DFT results

Na6TePo2 (Immm) / r2SCAN+D3(BJ)-ATM / mean electronic relative permittivity 4.313 / long-wavelength refractive index (mean over directions) 2.077
CaCl$_{4}$ (P$\bar{1}$) / DFT (r2SCAN) / mean electronic relative permittivity 3.464 / long-wavelength refractive index (mean over directions) 1.861
BAl3P3As (Pm) / DFT-PBEsol (remark: doubtful) / mean electronic relative permittivity 9.724 / long-wavelength refractive index (mean over directions) 3.118
kesterite-type Ag2ZnGeS4, on the lattice of Ag2ZnSiS4 / DFT-PBEsol (remark: doubtful) / mean electronic relative permittivity 8.026 / long-wavelength refractive index (mean over directions) 2.833
ordered LaAlSe$_{0.5}$S$_{1.5}$ (Pm) / DFT-PBEsol (remark: doubtful) / mean electronic relative permittivity 13.74 / long-wavelength refractive index (mean over directions) 3.707
MgGeP2 (I-42d) / DFT (r2SCAN) / mean electronic relative permittivity 8.383 / long-wavelength refractive index (mean over directions) 2.895
MgGaScSe2Te2 (C2) / DFT-PBEsol (remark: doubtful) / mean electronic relative permittivity 7.654 / long-wavelength refractive index (mean over directions) 2.767
Rb$_{2}$LaAgI$_{6}$ (P$\bar{3}$m1), with the lattice vectors of Cs$_{2}$LaAgI$_{6}$ / DFT (r2SCAN) / mean electronic relative permittivity 3.502 / long-wavelength refractive index (mean over directions) 1.871 / birefringence (extraordinary less ordinary index) 0.055
ordered Cs$_{1.5}$Rb$_{0.5}$AuAs$_{0.5}$P$_{0.5}$ (Pm) / r2SCAN+D3(BJ) (remark: doubtful) / mean electronic relative permittivity 6.216 / long-wavelength refractive index (mean over directions) 2.493
ordered Mg$_{0.5}$Hg$_{0.25}$Zn$_{0.25}$Te$_{0.75}$S$_{0.25}$ (Cm) / DFT (r2SCAN) / mean electronic relative permittivity 6.738 / long-wavelength refractive index (mean over directions) 2.596
wurtzite magnesium telluride / HLE16 / mean electronic relative permittivity 4.310 / long-wavelength refractive index (mean over directions) 2.076 / birefringence (extraordinary less ordinary index) 0.016
CaS3 (Aea2), -2.25% biaxial strain in the (001) plane / DFT-PBEsol (remark: doubtful) / mean electronic relative permittivity 7.069 / long-wavelength refractive index (mean over directions) 2.659